tetragonal Mg3Zn2O5 (I4/mmm, no. 139), In_Zn, In doping level: 25% by DFT (r2SCAN) => a-axis length 2.959 Å, lattice constant c 23.77 Å, ⟨d⟩ from the doped site to its 6 NNs 2.391 Å, ΔV/V (per-atom volumes) 9.841 %
trigonal MgCd2Ag3 (P-3m1, no. 164) by DFT (PBE) => density ρ 8.304 g/cm3, average nearest-neighbour interatomic distance 2.896 Å, a-axis length 4.753 Å, lattice constant c 5.854 Å, average distance d_avg from Mg to the 8 nearest atoms 2.905 Å, average distance d_avg from Cd to the 8 nearest atoms 2.922 Å
wurtzite CdS (P63mc), (11-20) surface, 8.2 Å film by Stillinger-Weber (force field) => E_surf 0.92 J/m²
orthorhombic In5P2Sb3(100) surface (Imm2, no. 44), d_slab = 4.4 Å by DFT (PBEsol) => CBM depth below vacuum 3.68 eV
HfSiC2, (11-20)-cut slab, about 10 Å thick, orientation given in the ordered crystal's axes, with vanadium in place of the outermost hafnium by DFT (PBEsol) => largest on-site spin moment 0.528 Bohr magnetons
pyrite-type HAlO2(001) surface, d_slab = 4.8 Å by DFT (PBEsol) => z_max − z_min of the slab's atomic positions 3.659 Å, minimum atomic pair distance r_min 1.000 Å
aluminum, neutral H_i, calculated in a cell of 27 atoms by DFT (PBE) => greatest distance moved by any host atom 0.105 Å
MoSSe, P_S in a sheet, P doping level: 25% by DFT (PBE) => thickness t measured between outermost atomic centres 3.363 Å, ⟨d⟩ from the doped site to its 3 NNs 2.424 Å, relative change in area per atom 1.121 %
BiSb3S3Te3, isolated sheet by HSE06@PBE => calculated largest eigenvalue gap in the neighborhood of the Fermi level 1.137 eV, calculated highest occupied to lowest unoccupied eigenvalue gap 1.137 eV
trigonal Ga2AlAs2Sb (P3m1, no. 156), neutral Al_As (next to 4 Ga), relative to the pure elements, supercell of 24 atoms by DFT-LDA (remark: doubtful) => defect formation enthalpy ΔHf 1.84 eV
2H-gold(0001) surface, d_slab = 4.8 Å by DFT (PBE) (remark: doubtful: the k-mesh, or the interpolation on it, may be too coarse) => E_surf 0.66 J/m² [experimental value: Au (Fm-3m): mean surface energy = 1.4 J/m² (solid-vapor)]
L12 Ni3Pd by MACE-MPA-0 (machine-learned potential) => atomic volume 12.1 A^3/atom